First-principles data

We ran ωB97M-V//PBE0-D3(BJ) on the gas-phase reaction Si(nPr)Cl3 + H2O → SiCl3(OH) + C3H8 and found that its molar enthalpy of reaction, Δ_rH_m, at 298 K is -86.0 kJ/mol, its ΔG_rxn at 298 K and 1 bar is -92 kJ/mol, its ΔG_rxn at 500 K and 1 bar is -97 kJ/mol and its ΔG_rxn at 700 K and 1 bar is -103 kJ/mol.
We ran HSE06 on V_O–2H complex near the interface of a-HfO2 on a-In3GaZn2O8 (0.5 Å deep in a-In3GaZn2O8, measured from interface 2) (remark: one site in one model) and found that its net spin moment of the cell at charge +2 is 0.00 μB.
We ran DD-RSH-CAM on a substitutional C impurity at the Se site in gamma-indium(II) selenide [R3m] (lattice site of multiplicity 3 and Wyckoff letter a, bonded to 3 In, bond lengths averaging 2.65 Å) and found that its r_min(C–In), charge state q = 0 is 2.17 Å, its off-center displacement of C (charge state 0) is 0.66 Å, its r_min(C–In), charge state q = -1 is 2.16 Å and its off-center displacement of C (charge state -1) is 0.59 Å.
We ran DD-PBE0 on amorphous indium zinc oxide (In:Zn = 2:1 in atomic ratio) with interstitial hydrogen (168-atom supercell, sample 4, E_F at the CBM, referenced to ½H2) (remark: a learned potential made the glass; the activation energy is too high, to judge by measurements) and found that its E_form,min + E_mig (long-range), charge +1 is 0.03 eV.
We ran r2SCAN on a free-standing wire, 0.92 nm across and running along [2-1-10], of tantalum(III) nitride (TaN) [P-6m2] (18-atom Ta9N9 repeat unit, axial transport at 300 K) (remark: not checked against measurements; magnetic here, unlike the bulk, perhaps spuriously; functionals differ widely on its moments) and found that its ballistic conductance G_b is 4.01 G₀, its ballistic conductance per unit cross-sectional area is 0.470 ×10¹⁵ S/m², its per-area ballistic conductance ratio (G/A)/(G/A)_bulk is 13.2, its conductivity relative to bulk at the same constant relaxation time is 13.7 and its percentage of ballistic conductance carried by majority-spin electrons is 38 %.
We ran r2SCAN on an extra Mo atom in amorphous Al2O3 (charge +2, Fermi level at mid-gap, mean over cells' lowest sites) (remark: not checked against measurements; a learned potential made the glass; the glass settled further in some cells) and found that its solution energy relative to bulk Mo is 2.73 eV and its solution energy with a gas-phase Mo atom as reference is -2.89 eV.
We ran r2SCAN on the 4H polytype of SiC (P6₃mc) with tellurium substituted for 6.25% of its silicon atoms (3.0×10²¹ dopants per cm³) (periodic array of neutral dopants, site beside 4 C (quasi-cubic), at the undoped r2SCAN lattice, site symmetry m) (remark: not checked against measurements; the moment in the relaxation may come from a coarse k-mesh) and found that its total moment μ_tot per dopant is 0.10 μB.
When the gas-phase reaction WCl5(SMe) → WCl5 + SMe is calculated with r²SCAN-D4//PBE0-D3(BJ) (remark: not checked against measurements; spin-orbit coupling is treated only roughly), the bond dissociation enthalpy at 298 K is 159.4 kJ/mol.
We ran r²SCAN ΔSCF on r²SCAN+rVV10 geometries on a surface O atom (bonded to 2 La, and to Hf of the adsorbate; 0.3 Å below the adsorbate-free surface's top heavy atom) beside the adsorbed product of the step O-H* + Hf(NMe2)4 → O-Hf(NMe2)3* + HNMe2 on (0001) face of hexagonal-phase La2O3 after hydroxylation, with OH at an areal density of 10.0 nm⁻² (coverage = 0.83/nm2) (remark: its lab check passed, but had no case like this; one of several forms of this termination; the surface is metastable, as it has a lower form; the substrate's O line converged slowly; the product may have lower forms) and found that its initial-state O 1s chemical shift referenced to the substrate signal is -0.03 eV.
We ran ωB97M-V//ωB97X-D3(BJ) on the gas-phase dissociative electron attachment e⁻ + RhCp(CO)(PF3) → RhCp(PF3)⁻ + CO (remark: not checked against measurements; far from the other functionals) and found that its thermodynamic threshold energy at 0 K is 0.46 eV.
When the splitting of surface-bound WH into adsorbed tungsten and hydrogen atoms on W(110) is calculated with optB88-vdW//rev-vdW-DF2 (remark: this method puts whole depositions too far uphill), the ΔE_r (each adsorbed species calculated separately) is -0.23 eV.
We ran rev-vdW-DF2//r²SCAN+rVV10 on the reaction [C4H9S]* + Hf(NMe2)4 → NMe2* + [C4H9S]Hf(NMe2)3 (Hf(NMe2)4 = tetrakis(dimethylamido)hafnium) at a full inhibitor layer of butanethiol (bound by BuSH → C4H9S* + ½ H2; 5.6 per nm²) on clean Cu(110) (surface cell area 1.08 nm²) (remark: not checked against measurements; a structure isn't fully relaxed; a surface atom is drawn up, over an unknown barrier; an inhibitor lifts off the surface, over an unknown barrier; includes a rearrangement of the surface; the top may be a constrained point on the way into the layer) and found that its E_TS − E(separated reactants) is 1.97 eV.
We ran LAK on r²SCAN geometries on a Zn atom (bonded to 3 O; 3.29 Å from the defect) at interstitial H (charge -1; as H on metal; nearest metals In at 1.8 Å, In at 2.5 Å, In at 2.9 Å, In at 3.2 Å and Zn at 3.3 Å) in amorphous oxide with a metal composition of In:Ga:Zn = 2:1:3 (remark: such values missed their lab check; a learned potential made the glass; usually not the lowest form at this charge) and found that its nuclear quadrupole coupling constant C_Q of ⁶⁷Zn is 49.7 MHz.
We ran r2SCAN on the F-C pair (F_O–C_O) in monoclinic hafnium(IV) oxide (most favourable atomic arrangement for each defect charge) (remark: not checked against measurements) and found that its lowest eigenvalue of the elastic dipole tensor in charge state -1, with the Fermi level at the VBM (positive for lattice expansion) is 5.7 eV, its intermediate principal value of the elastic dipole tensor (positive = expansive) for charge state -1, Fermi level at the VBM is 7.5 eV and its largest principal value of the elastic dipole tensor in charge state -1 with the Fermi level at the VBM (positive for lattice expansion) is 13.4 eV.
We ran rev-vdW-DF2 on atomic H adsorbed on TiN(111), with a full layer of O in the places of the next N, and H on one O in three (coverage 1.08 per nm², reacted: H2 (with H from the surface, unbound)) (remark: not checked against measurements; an idealized termination; other products may be lower) and found that its reactive adsorption energy relative to the gas-phase molecule (negative = exothermic) is -2.66 eV.
We ran PBEsol on rescaled r²SCAN geometries on the V_Ni–P complex in nickel monoaluminide (NiAl) [Pm-3m] (P neighbouring 8 Al and 6 Ni, vacancy creation included, P from PH3 precursor giving off H2, Ni removed to its elemental phase) (remark: not checked against measurements) and found that its solution energy E_sol excluding zero-point energy is 1.89 eV and its dissolution energy with r2SCAN zero-point correction is 1.70 eV.